DFT (LDA) predicts that rhombohedral C3 Ge1 Sn4 in R3m (biaxial ε$_{∥}$ = +1.6%, (0001) plane) has an atomic volume of 18.1 Å³ per atom.
WC predicts that NaTi2CAs in P4mm (remark: doubtful) has a N(E) within ~0.2 eV of E$_{F}$ of 0.432 states/eV per atom.